When the gas-phase oxidative addition Co(CO)3 + HI → CoHI(CO)3 is calculated with ωB97X-D3(BJ) (remark: the path may end in a higher isomer of the product), the entropy of reaction at 298 K and 1 bar is -135.9 J/(mol K) and the ΔZPE of reaction is 9.0 kJ/mol.

We ran r²SCAN ΔSCF on r²SCAN+rVV10 geometries on an O atom (in C5H9O2; bonded to C, and to Si of the surface; accepting an H bond from O) of reacted acetylacetone (enol) (turned into C5H9O2 (with H from the slab, on Si)) on Si(110) with a full monolayer of H, one bound to each top Si atom (surface coverage 0.80 nm⁻²) (remark: not checked against measurements; other products may be lower) and found that its O 1s XPS chemical shift from O bound to C in gas-phase acetylacetone (Hacac) is -1.02 eV, its initial-state part of the O 1s shift (relative to O bonded to C in gaseous Hacac) is 0.82 eV and its final-state (screening) part of the O 1s shift (relative to O bonded to C in gaseous Hacac) is -1.84 eV.

We ran r²SCAN+rVV10 on the removal of one surface atom as Cu(g) on I-covered Cu(111) at a coverage of 6.1 I atoms/nm², starting from the clean surface (lateral cell area of 0.66 nm²) (remark: not checked against measurements; an upper bound) and found that its lowest removal energy found among the sites, with any ligands supplied by the surface is 4.75 eV.

We ran CCSD(T)//ωB97X-D3(BJ) on the gas-phase dissociative electron attachment e⁻ + ClO2 → ClO⁻ + O (remark: not checked against measurements) and found that its 0 K thermochemical limit for the reaction is 0.17 eV.

When CH₂CCHC(CH₂)O adsorbed on Si-terminated PtSi(011) (axes b < a < c) is calculated with RPBE//rev-vdW-DF2 (remark: the same calculation in rev-vdW-DF2 missed its lab check), the ΔE_f (vs. CH₄(g), H₂O(g), H₂(g)) is 6.16 eV.

We ran rev-vdW-DF2 on atomic Si on the Ta(110) surface (1.6 Si atoms/nm², most stable site) and found that its Si vibrational frequency (lowest of three modes, frozen lattice) is 164 cm⁻¹, its intermediate frequency among the three frozen-host vibrational modes of the silicon atom is 296 cm⁻¹ and its frozen-host frequency of the hardest of the three vibrational modes of the silicon atom is 302 cm⁻¹.

We ran ωB97M(2) with measured sublimation enthalpies and rev-vdW-DF2's formation energy of the solid on the reaction Co(iPr-dad)2(g) + AlI3(g) + 2 H2(g) → CoAl(s) + 4 C2H4(g) + 4 HCN(g) + 3/2 I2(g) + 4 CH4(g) (iPr-dad: 1,4-diisopropyl-1,4-diazabutadiene) (remark: the same calculation in ωB97M-V missed its lab check) and found that its reaction enthalpy at 298 K is 6.79 eV.

When the gas-phase ion-pair formation e⁻ + MoCpMe → MoCp⁺ + CH3⁻ + e⁻ is calculated with B2GP-PLYP-D3(BJ)//ωB97X-D3(BJ) (remark: not checked against measurements), the 0 K thermochemical limit for the reaction is 8.84 eV.

We ran RPBE on rescaled rev-vdW-DF2 geometries on migration of the H atom deeper into Ru at its (101̄0) surface (H at 1.4 at./nm², from its strongest binding site on the surface to its strongest within 2.15 Å below it) and found that its overall activation barrier E_a (not ZPE-corrected) is 1.12 eV.

We ran PBE0-D3(BJ)//ωB97X-D3(BJ) (ωB97X-V for some structures) on the gas-phase reaction Ru(C2H5)Cp(CO)2 + Si(NH2)4 → Ru(NHSi(NH2)3)(C2H5)(CO)2 + CpH (second reactant: a molecular model of an amino group; surface modeled: silicon nitride) (remark: not checked against measurements; the new group bends back onto the metal, which a surface may not allow) and found that its heat of reaction ΔH at 298 K is 107.0 kJ/mol.

We ran r²SCAN+rVV10 on the reaction Si(nBu)(OH)3 → C4H11O3Si* + H* (by O-H scission, opening one of the surface's Si-O bonds; Si(nBu)(OH)3 = butyltrihydroxysilane) on methyl-terminated amorphous SiO₂ with residual OH (2.8 Si-CH₃ and 1.4 OH per nm²), a model of SiOCH (lateral cell area: 1.45 nm²) (remark: not checked against measurements; one patch of a glass that a learned potential made; the slab may have a lower form) and found that its reaction energy before product desorption, relative to the separated reactants is -1.52 eV.

When polar orthorhombic (Pca21) ZrO2 with Lu on 3.12% of the cation sites and Nb on 3.12% of the cation sites (stress-free, one quasi-random Zr30LuNbO64 cell) is calculated with DFT (LDA), the mean strain-clamped static permittivity, electronic plus ionic is 24.8, the static dielectric constant along the long a axis at fixed strain is 21.6, the ε_b at fixed strain (static) is 27.1 and the clamped static relative permittivity along the polar axis c is 25.7.

We ran LAK ΔSCF on r²SCAN geometries on a Zn atom (neighbours O at 1.94, 1.95, 1.96 and 2.01 Å; nearest metal Zn at 2.95 Å) in In-Ga-Zn oxide (amorphous, 1:1:4 metal atomic ratio) (quenched, defect-free, sample ID 2) (remark: not checked against measurements; a learned potential made the glass) and found that its Zn 2p core-level binding energy shift relative to the Zn average in the defect-free film is -0.18 eV.

When wurtzite AlN alloyed with Ca and Si at 8.33% and 8.33% of the cation sites, respectively ((0001) film, equibiaxial strain +1%, one SQS realization (Al₄₀Ca₄Si₄N₄₈), single polarization domain) is calculated with DFT (LDA) (remark: not checked against measurements), the elastic stiffness constant C11 is 332 GPa, the elastic stiffness constant C12 is 124 GPa, the elastic stiffness constant C13 is 114 GPa, the elastic stiffness constant C33 is 296 GPa and the elastic stiffness constant C44 is 104 GPa.

When gaseous ZrH2 (name: zirconium dihydride) is calculated with ωB97M-V//ωB97X-D3(BJ), the change in cation energy upon geometry optimization from the neutral structure is -0.09 eV and the ΔE for anion relaxation from the neutral equilibrium structure is -0.06 eV.

When a Pca2_1 Hf₀.₅Zr₀.₅O₂ (101) slab in vacuum (8 cation layers) (polar axis c, Hf and Zr in alternate planes, at -1.5% biaxial strain, with 1 × (OH⁻ added on the positive face and H⁺ added on the negative face) per 36 Å² cell) is calculated with r²SCAN on r²SCAN+rVV10 geometries (remark: not checked against measurements; rough, as the bare film leaves this phase), the E_ads per charge pair put on the faces of the bare film by taking up H₂O (negative if favourable) is -3.208 eV.

We ran HSE06 ΔSCF on r²SCAN geometries on the nearest metal to an H on metal at an O vacancy holding one H (charge +1) in In-Ga-Zn oxide (amorphous, 4:1:1 metal atomic ratio) (remark: not checked against measurements; a learned potential made the glass; without the cell's charged background, about 0.2 eV higher per unit of positive charge; some sites include a lasting rearrangement of the glass) and found that its mean shift in In 3d core-electron binding energy (ΔCEBE) across 8 sites where the atom is indium, measured from that element's average in the defect-free film is 0.17 eV, its In 3d binding energy minus its mean value in the defect-free film (minimum over 8 In sites) is -0.09 eV, its In 3d BE shift vs. the defect-free film's In mean (highest of 8 sites occupied by In) is 0.52 eV, its mean In 3d binding-energy shift of the 5 sites coordinated by 4 O and 1 H, referenced to the mean for In in the defect-free film is 0.16 eV and its mean In 3d binding-energy shift of the 3 sites coordinated by 5 O and 1 H, referenced to the mean for In in the defect-free film is 0.19 eV.

When monoclinic P21/c Hf₀.₅Zr₀.₅O₂ doped with 9.38% Ce on the cation sites (unstressed, disorder represented by a single Zr₁₅Hf₁₄Ce₃O₆₄ quasirandom cell) is calculated with DFT-PBEsol, the shortest pseudocubic lattice parameter is 5.161 Å, the intermediate pseudo-cubic cell parameter is 5.218 Å and the longest pseudocubic lattice parameter is 5.328 Å.

We ran r²SCAN on HSE06 geometries on Ga on Sn's site in rutile SnO2 (space group P42/mnm) (charge +1, spin 1, about C2v symmetry, nucleus: O with 1 Ga at 1.98 Å and 2 Sn at 2.09 Å, 2.8 Å from the atom with the most spin, mean of 2 alike) (remark: in a test radical the isotropic part was over 25% off the all-electron value) and found that its ¹⁷O hyperfine coupling (A_xx + A_yy + A_zz)/3 is -4.89 MHz and its ¹⁷O anisotropic hfi parameter (A∥ − a)/2 is -4.91 MHz.

When methoxytrimethylsilane adsorbed on non-crystalline HfO₂ with 6.7 surface OH groups per square nanometer (1.19 nm² slab cell, gas phase at 10 Pa) is calculated with transition-state theory on optB88-vdW//r²SCAN+rVV10 (remark: not checked against measurements; one patch of a glass that a learned potential made), the log10 of the equilibrium fractional coverage by the intact molecule at 250 °C, ignoring reactions is -2.8.

We ran TASK on r²SCAN geometries on ZnO:Ga (P6₃mc) with [Ga] = 8.8×10²⁰ cm⁻³ (2.08% of Zn sites) (non-SOC calculation, ordered array of neutral impurities, host at its undoped r2SCAN lattice constants) (remark: not checked against measurements) and found that its E_F − E_C is 0.982 eV.

When wurtzite AlN alloyed with Zn and W at 12.5% and 4.17% of the cation sites, respectively (no applied stress, one SQS realization with cell contents Al₄₀Zn₆W₂N₄₈, uniformly poled (one domain)) is calculated with DFT (LDA) (remark: not checked against measurements), the e33 is 1.76 C/m², the e31 is -0.64 C/m², the e15 is -0.33 C/m² and the piezoelectric stress constant e31,f of a clamped thin film is -1.29 C/m².

When an O atom (bonded to 3 Al at 1.76 to 1.93 Å; 4.4 Å from the defect's centre; 1.4 Å into the amorphous Al2O3 from the interface at the N face (000-1) of Al0.25Ga0.75N) at an O vacancy (charge +2; 1.1 Å into the amorphous Al2O3 from the interface at the N face (000-1) of Al0.25Ga0.75N) in a stack of Al2O3 on Al0.25Ga0.75N(0001) is calculated with r²SCAN ΔSCF on HSE06 geometries (remark: atoms' shifts narrowly missed their lab check; one small model of the interface; the glass has partly ordered; includes a wider rearrangement of the stack; not converged with the cell's size), the O 1s BE shift vs. the same atom without the defect is 1.60 eV.

We ran r²SCAN-D4//ωB97X-D3(BJ) on the gas-phase DI channel e⁻ + AlCl₂(NH₂) → 2e⁻ + AlCl(NH₂)⁺ + Cl (remark: not checked against measurements) and found that its 0 K thermochemical limit for the reaction is 12.43 eV.

When the gas-phase dissociative electron attachment e⁻ + RuOBr3 → RuBr3⁻ + O is calculated with CCSD(T)//ωB97X-D3(BJ) (remark: not checked against measurements; a large triples correction), the 0 K thermochemical limit for the reaction is 0.49 eV.

When MoO₂(ads) → MoO(ads) + O(ads) on the Mo(321) surface is calculated with r²SCAN+rVV10//rev-vdW-DF2 (remark: the same calculation in rev-vdW-DF2 missed its lab check), the transition-state energy relative to the adsorbed reactant is 0.96 eV.

We ran r²SCAN+rVV10 on ZB AlN containing 12.5% magnesium and 12.5% tin (cation basis) (unstressed, disorder represented by a single Al₃₆Mg₆Sn₆N₄₈ quasirandom cell) (remark: not checked against measurements) and found that its energy referenced to the wurtzite polymorph is 17.8 meV per formula unit.

When an O atom (bonded to 3 In at 2.02 to 2.09 Å) in amorphous In2O3 (defect-free, quenched sample 3) is calculated with DFT (r2SCAN) (remark: such values missed their lab check; a learned potential made the glass), the ¹⁷O quadrupole coupling C_Q (eQV_zz/h) is 5.14 MHz and the EFG tensor asymmetry is 0.32.

We ran HSE06 on r²SCAN geometries on heavily As-doped Si₃Ge (P-4m2) with 2.08% substitution on the Si sublattice (7.5×10²⁰ cm⁻³) (ordered alloy, periodic array of neutral dopants, site beside 2 Si and 2 Ge, at the undoped r2SCAN lattice, site symmetry mm2, no spin-orbit coupling) (remark: not checked against measurements) and found that its computed host E_g without dopants is 0.908 eV.

When the aqueous conversion of [La(HO2)(OH)(H2O)6]⁺ (distorted capped square antiprismatic, singlet, ligand bound by 1 O and 1 OH, protonated at coordinated O) to [La(HO2)(OH)(H2O)3]⁺ (trigonal prismatic, singlet, ligand bound by 1 O and 1 OH, protonated at coordinated O) (balanced by liquid water; ligand, in any protonation state: peroxide) is calculated with r²SCAN-D4/SMD//B3LYP-D4 with no outer waters (remark: not checked against measurements), the standard-state Gibbs free energy change (25 °C) is 1.9 kJ/mol.

We ran DFT (r2SCAN) on the complex formed by a Cd dopant on an In site and an O dopant on a P site in zinc-blende indium phosphide (space group F4̄3m) (charge 0, C3v symmetry, local vibrational mode: the 2nd highest of 2, in a phonon gap) (remark: the structure may be metastable in r2SCAN) and found that its fraction of the mode's kinetic energy localized on the defect's O atom is 0.78, its KE(In)/KE(mode) for In at 2.21 Å from defect O (maximum over 3 such atoms) is 0.05, its kinetic energy distribution (KED) fraction for the 2nd most contributing of 3 In atoms located 2.21 Å from the defect O is 0.05, its proportion of the vibrational mode's kinetic energy carried by an In neighbour 2.21 Å away from the O of the defect (3rd greatest share of 3 such neighbours) is 0.05 and its angle between ⟨111⟩ and the displacement of the defect O atom is 0 degrees.

We ran DFT (r2SCAN) on an excess Cu atom in non-crystalline La₂Si₂O₇ (q = 0, cell-to-cell mean) (remark: not checked against measurements; a learned potential made the glass; charge or spin leaves the guest in some cells) and found that its overall barrier to travel 10 Å from the most stable position is 1.70 eV.